compound  symmetry  system  theory  remark  result
Pu2Pd2In  P4/mbm  (101) surface, 5.2 Å film  DFT-PBEsol  not the ground state  γ<sub>surf</sub> 1.26 J m-2
TiSn2Pt2Se10  C2/m  sheet, 2 layers  rVV10  -  energy of cleavage 0.44 J m-2